Pb4Nb2O9 [P63/m]
functional: HSE06 hybrid DFT
theoretical density: 7.942 g/cc
average nearest-neighbor distance ⟨d_NN⟩: 2.104 Å
a-axis lattice constant: 5.917 Å
unit-cell edge length c: 15.98 Å
average first-shell bond length around the Pb site: 2.719 Å

GaCsCl₃ [Pm3̄m], starting from the P1 structure
functional: DFT-LDA
cell volume per atom: 25.3 Å^3/atom

Mn6Si3Ge [R3m], at 12 GPa
functional: SOGGA
DOS within ~0.2 eV of E_F: 0.929 states/eV per atom
spin polarization near E_F: 58.50 %
maximum site-projected spin moment: 0.978 Bohr magnetons

Al₃In₂N₄P [I4̄m2]
functional: PET-OMAD-S (machine-learned potential)
G_H: 31.94 GPa
Hill Young's modulus E_H: 89.21 GPa
stiffness matrix element C11: 220.4 GPa
stiffness matrix element C12: 92.69 GPa
stiffness matrix element C13: 123.6 GPa
stiffness matrix element C33: 173.3 GPa

ScHfSn [P4/nmm]
functional: r2SCAN meta-GGA
cell volume per atom: 23.3 Å^3/atom

Cd₄La₄SiGe₃ [C2]
functional: r2SCAN meta-GGA
theoretical VBM–CBM gap: 0.00 eV

Nb3Mo3PbGe [R3]
functional: optB86b-vdW
DOS within ~0.2 eV of E_F: 0.449 states/eV per atom

Ag₃CuTi₄Zr₄ [Cm], +3% biaxial strain parallel to (010), zero out-of-plane strain
functional: r2SCAN meta-GGA
DOS within ~0.4 eV of E_F: 0.809 states/eV per atom
strain-induced change in total energy: 24.09 meV/atom
average of the two in-plane principal stresses (tension taken as positive): 6.552 GPa

FeCd₃Ge₂O₈ [Pmc2₁]
functional: r2SCAN meta-GGA
theoretical E_g sampled on the k-grid (possibly larger than the full-zone gap, set to 0 when less than 0.1 eV): 0.00 eV

Ag₅SbTe₄ [C2/m]
functional: r2SCAN meta-GGA
enthalpy of formation: -0.01 eV per atom

VHf₂TiO₈ [C222], lattice fixed to that of TiHf₂NbO₈
functional: r2SCAN meta-GGA
remark: doubtful
DOS within ~0.4 eV of E_F: 0.116 states/eV per atom

Sn₂SeSO₁₀ [C2], under an applied pressure of 4.5 GPa
functional: HSE06 hybrid DFT
largest O–ligand distance in the first coordination shell: 1.912 Å
dilatation ΔV/V: -6.478 %

MgLi₂Br₄ [Cmmm]
functional: HSE06 hybrid DFT
electron band mass: 0.31 m_0

BaY2Se3 [P-3m1], C2/m order
functional: SevenNet-0 (machine-learned potential)
cell volume per atom: 28.2 Å^3/atom

AuTl₂K₃O₂Te [P4̄m2]
functional: HSE06 hybrid DFT
theoretical VBM–CBM gap: 1.42 eV

Pd₄W₃V₅ [I4mm], I4mm-ordered, unlike-pair fraction 33%
functional: AM05
remark: doubtful: it includes the strain energy of another functional's geometry
relative energy taking the I4mm atomic ordering with 50% unlike-species pairs as zero: -29.35 meV/atom

D019 GaFe₃, uniaxial [0001] strain of +2%
functional: DFT-LDA
net magnetization: 1.51 μB per atom

B2 VRu [Pm-3m], started as P4/mmm
functional: DFT (PBEsol)
DOS within ~0.2 eV of E_F: 1.610 states/eV per atom
mean carrier speed at the Fermi energy: 3.075 10⁵ m/s
G_H: 84.92 GPa
Hill Young's modulus E_H: 231.1 GPa
stiffness matrix element C11: 355.2 GPa
stiffness matrix element C12: 236.6 GPa

NiCoBa₂Sb₂ [P6̄m2]
functional: GAM
remark: doubtful
cell volume per atom: 30.1 Å^3/atom

PuS [P6₃/mmc], input structure: wurtzite (B4)
functional: DFT-LDA
remark: doubtful: it includes the strain energy of another functional's geometry
enthalpy of formation: -1.54 eV per atom
experimental value: PuS (Fm-3m): formation enthalpy = -105 kcal/mol (298 K)

C₁₀H₅Cl₂NO₂ [P1̄], under an applied pressure of 1 GPa
functional: GW (G₀W₀@r2SCAN)
theoretical direct gap E_g,dir: 4.984 eV

ZnCdRb₂F₆ [Fm3̄m]
functional: optB88-vdW
theoretical direct gap E_g,dir: 3.557 eV

SrGeOSe₂ [P2₁2₁2₁]
functional: CAM-B3LYP
theoretical VBM–CBM gap: 6.20 eV
experimental value: band gap = 3.16 eV (orthorhombic)

V₂S₅ [Pmmn]
functional: HSE06+D3(BJ)
electron band mass: 1.13 m_0